| formula | system | method | remark | result |
|---|---|---|---|---|
| a Si vacancy near the interface of SiO2 on Si0.75Ge0.25(110) strained to Si | 0.8 Å into the Si0.75Ge0.25 from interface 1, at a site bonded to 1 O + 3 Si | HSE06 hybrid DFT | one site in one model; includes a wider rearrangement of the stack; a charge may be bound only by the small cell; this method missed its lab check | E(0/-1) − E_V, with E_V of Si₀.₇₅Ge₀.₂₅ 0.56 eV; depth of the (0/-1) level below the Si₀.₇₅Ge₀.₂₅ conduction band minimum 0.34 eV; thermodynamic transition level ε(0/-1) relative to the valence band maximum of amorphous SiO₂ 4.37 eV; energy from the 0/-1 transition level up to the amorphous SiO₂ CBM 3.10 eV |
| N on Si's site near the interface of pseudomorphic Si0.75Ge0.25 on Si(001) | 7.2 Å into the Si from interface 1 | r2SCAN meta-GGA | one site in one model; one charge is only metastable; the same calculation in HSE06 missed its lab check | E(+1/0) − E_V, with E_V of Si₀.₇₅Ge₀.₂₅ -0.08 eV |